First-principles data

Calculations on the protonolysis reaction W(CH3)6(g) + HCOOH(g) → W(HCOO)(CH3)5(g) + CH4(g) with ωB97M-V//ωB97X-D3(BJ) yield an Eckart tunneling correction factor for the highest transition state at 100 °C of 2.2, an Eckart tunneling correction factor for the highest transition state at 200 °C of 1.6, an Eckart tunneling correction factor for the highest transition state at 300 °C of 1.4 and an Eckart tunneling correction factor for the highest transition state at 400 °C of 1.3.
Calculations on CF2 on F/H-terminated AlN(10-10) (one F atop every surface Al, one H atop every surface N) (associative (non-dissociative) adsorption at 1.08 nm⁻²) with r2SCAN+rVV10 (remark: not checked against measurements; at best metastable, as a reacted form is lower in r2SCAN+rVV10) yield an E_ad (negative values indicate attraction to the surface) of -0.43 eV.
With LDA + Landauer transport, we obtain for Mn at the bcc Mo Σ5(001) twist boundary (Mo-site substitution, solute areal density 1.01 nm⁻²) (remark: the same calculation in r2SCAN missed its lab check on pure metals' clean boundaries; what a magnetic solute adds depends strongly on the functional; the functionals differ on the solute's moment; may not be converged; its magnetic state is unsure) an excess specific resistance relative to the clean boundary of 0.010 fΩ m², an AR of 1.06 fΩ m², a mean electron reflectivity of 57.7 % and a Landauer conductance divided by cross-sectional area of 0.5452 ×10¹⁵ S/m².
Calculations on the surface step SiBr3N(CH3)2* → N(CH3)2* + SiBr3* on molybdenum/silicon-terminated tetragonal MoSi2(110) with r2SCAN+rVV10//rev-vdW-DF2 (remark: the same calculation in rev-vdW-DF2 missed its lab check; an adsorbate has partly split; only an estimate, as no saddle converged) yield a forward activation barrier from the adsorbed reactant of 1.18 eV.
Calculations on the aqueous cleavage of the Si-Si bond of SiH2F-SiH3 (a cluster model of silicon) by acid hydrolysis with H3O⁺ (3 further explicit waters, etchant at 1 mol/L, associative path) with ωB97M-V/C-PCM//B3LYP-D4 (remark: this method missed its lab check; probably too high, as the hydronium must stay beside the bond) yield a Gibbs free energy of activation ΔG‡ at 25 °C for the greatest climb from the reactants or any previously reached minimum of 176.9 kJ/mol and a common logarithm of the transition-state theory (TST) rate per bond per second in 1 molar etchant at 25 °C of -18.2.
With r2SCAN+rVV10, we obtain for an O dangling bond (backed by one Hf) with added H near the interface of amorphous HfO2 on monolayer MoS2 (2.0 Å deep in a-HfO2, measured from interface 1) (remark: one site in one model; a lower structure may be missing; not checked against measurements) a binding energy (positive if bound) relative to interstitial H 5.4 Å into the amorphous HfO2 (Fermi level at the VBM of monolayer MoS2) of 0.27 eV, a binding energy (positive if bound) relative to interstitial H 5.4 Å into the amorphous HfO2 (Fermi level at mid-gap of monolayer MoS2) of 1.12 eV and a binding energy (positive if bound) relative to interstitial H 5.4 Å into the amorphous HfO2 (Fermi level at the CBM of monolayer MoS2) of 1.12 eV.
Calculations on self-trapped holes (a peroxide at charge +2) in amorphous InGaZnO4 of low density (5.53 g/cm³) (within a few angstroms of a valence-band-edge oxygen atom, originally with one gallium neighbor at 1.95 Å and zinc neighbors at 1.97, 2.04 and 2.08 Å) with HISS (remark: a learned potential made the glass; not checked against measurements, and a related check on crystals missed; a single hole may be bound too weakly; one site in one model; includes a lasting rearrangement of the glass; a lower form of another sort isn't counted) yield a (2+/+) level's depth below the conduction band minimum of 0.78 eV, a (+/0) level's depth below the conduction band minimum of 2.73 eV, a (2+/+) level relative to the valence band maximum of 2.49 eV and a (+/0) level relative to the valence band maximum of 0.54 eV.
Calculations on an O atom (bonded to 3 In; 2.75 Å from the defect) at interstitial H (charge -1; as a hydroxyl; nearest metals In at 2.7 Å, In at 2.8 Å, Zn at 2.9 Å, In at 3.2 Å and In at 3.3 Å) in amorphous mixed oxide of indium, gallium and zinc in the atomic proportions 10:1:1 with r2SCAN (remark: such values missed their lab check; a learned potential made the glass; it may ionize in a larger cell; metals trap two of the electrons, and in HSE06 such forms are almost never as stable as charge +1) yield a ¹⁷O quadrupolar coupling constant C_Q of 4.09 MHz and an EFG tensor asymmetry of 0.56.
With transition-state theory on r2SCAN+rVV10, we obtain for a single tungsten adatom on Al(111) whose surface layer is a quarter Zr (remark: not checked against measurements; the adatom is only metastable, as it can enter the surface; the search for paths was incomplete; the adatom is metastable, as it's lower once it enters or rearranges the surface; a saddle lies slightly off the traced path; functionals disagree on its spin; the added element's arrangement is assumed; the prefactor is assumed, and may be tenfold off) a per-path rate constant for adatom exchange with a surface atom at 25 °C of 2.6e+11 s⁻¹.
With r2SCAN+rVV10, we obtain for an unsupported 8-cation-layer HfO2 (-101) slab cleaved from the monoclinic P21/c phase (4 H2O adsorbed on each surface per 35 Å² cell) (remark: not checked against measurements) a cation interlayer relaxation Δd_1,2 vs. bulk (counted from the surface inward, top and bottom averaged) of 2.4 %, a cation interlayer relaxation Δd_2,3 vs. bulk (counted from the surface inward, top and bottom averaged) of 1.0 % and a cation interlayer relaxation Δd_4,5 vs. bulk (counted from the surface inward, top and bottom averaged) of 0.6 %.
Calculations on the Cl(O)–F(O) complex in m-zirconia (charge 0, on the O site with 3 Zr at 2.05 to 2.16 Å, atom: F with 3 Zr at 2.16 to 2.32 Å, 5 O at 2.51 to 2.74 Å and 1 Cl at 2.59 Å, part of the defect) with PBEsol ΔSCF on r2SCAN geometries (remark: such values missed their lab check, which had only other elements) yield a F 1s XPS chemical shift vs. F on the O site (q = +1) of -0.49 eV.
With PBE0-D3(BJ)//ωB97X-D3(BJ), we obtain for the protonolysis reaction SiH(CH3)2(OCH3)(g) + CH3OH(g) → SiH(CH3)(OCH3)2(g) + CH4(g) an enthalpy of reaction at 298 K of -108.0 kJ/mol.